A neutral vacancy on the N sublattice (V_N) in HfTmN2 (space group I4_1/amd) was studied in DFT-r2SCAN (remark: 4f moments left out), where its total magnetic moment change ΔM upon vacancy formation equals 0.00 μB. Pd3Cs2Se4 (space group Fmmm) was studied in r2SCANh, where its V/N equals 29.4 Å³ per atom.